Calculated properties

Q: What does PBE give for a C11b Hf2Cu(100) slab (film 7.8 angstroms in thickness) (remark: doubtful: it includes the strain energy of another functional's geometry)?
A: The surface formation energy is 2.09 J m-2.

Task: estimate the r2SCAN result for an intermetallic TaRu(11-20) slab [R-3m] (film 8.7 angstroms in thickness) (remark: doubtful: it includes the strain energy of another functional's geometry).
Answer: surface formation energy 2.35 J m-2